Computed values

According to LDA against the same mixture, C-type AlP3O9 (compare: mixture) has a formation energy with respect to competing phases (LDA) of -103 meV atom⁻¹.